Simulation summary

monoclinic CdTlRbSe$_{2}$ [C2/m, No. 12] was studied in HSE (remark: doubtful: it includes the strain energy of another functional's geometry), where its enthalpy of formation equals -0.82 eV atom⁻¹.
monoclinic ZnNi$_{8}$Co$_{2}$ [C2/m, No. 12] was studied in N12, where its net spin moment equals 0.61 μB/atom.
Nitrogen substituting for carbon (N$_{\mathrm{C}}$) in cubic Cr$_{23}$C$_{6}$ [Fm$\bar{3}$m, No. 225] (substituted fraction x = 1/6) was studied in SCAN (remark: doubtful: it includes the strain energy of another functional's geometry), where its substitution energy equals -0.40 eV.
A neutral titanium-site vacancy (V$_{\mathrm{Ti}}$) in tetragonal InNbTi$_{2}$ [P4/mmm, No. 123] (32-atom cell, μ$_{i}$ = μ$_{i}$(pure element)) was studied in GGA-PBEsol, where its formation enthalpy equals 2.55 eV.
Within r²SCAN, a thin film exposing the (100) face of Pt$_{7}$Mg$_{3}$ (thickness ≈ 14 Å, indexed as {110} in the underlying cubic cell, Zn substituted for the outermost Mg) is found to have a work function φ of 4.99 eV.
Within r²SCAN, a neutral rubidium interstitial (Rb$_{\mathrm{i}}$) in cubic Rb$_{2}$SeCl$_{6}$ [Fm$\bar{3}$m, No. 225] (calculated in a cell of 36 atoms) is found to have a net spin magnetic moment per cell of 1 Bohr magnetons and a largest on-site spin moment of 0.419 Bohr magnetons.
Within r²SCAN, orthorhombic Y$_{3}$Li$_{5}$ [Amm2, No. 38] (remark: doubtful) is found to have a DOS within ~0.4 eV of E$_{F}$ of 0.999 states/eV per atom, a G$_{H}$ of 12.72 GPa, a Young's modulus (Voigt–Reuss–Hill average) of 32.45 GPa, a largest normal-mode wavenumber at the simulation cell's Brillouin-zone center of 344.1 cm-1, a Poisson's ratio (Voigt–Reuss–Hill average) of 0.275 and a longitudinal acoustic velocity (polycrystalline average) of 4.089 km/s.
Within GGA-PBEsol, Ga substituting for C in NaHCN2 [Pbcm] (1 in 8) is found to have a substitution energy of 3.74 eV.
Within GGA-PBEsol, a neutral silicon-site vacancy (V$_{\mathrm{Si}}$) in tetragonal Fe$_{4}$Nb$_{5}$Si$_{4}$ [I4/m, No. 87] (calculated in a cell of 26 atoms) (remark: doubtful) is found to have a DOS within ~0.4 eV of E$_{F}$ of 0.788 states/eV per atom, a spin polarization around the Fermi energy of 0.17 %, a net spin magnetic moment per cell of 1.899 Bohr magnetons and a largest on-site spin moment of 1.079 Bohr magnetons.
tetragonal NbZr$_{5}$CN$_{5}$ [P4/mmm, No. 123] was studied in BEEF-vdW, where its DOS within ~0.4 eV of E$_{F}$ equals 0.303 states/eV per atom.
The (001) surface plane of tetragonal In$_{8}$Mg [I4/mmm, No. 139] (film thickness 9.8 Å) was studied in HSE (remark: doubtful), where its surface energy σ equals 0.34 J/m^2.
Gold substituting for ruthenium (Au$_{\mathrm{Ru}}$) in tetragonal AgRuSc$_{2}$C [P4/mmm, No. 123] (substituted fraction x = 1/6) was studied in r²SCAN, where its substitution energy equals 0.52 eV.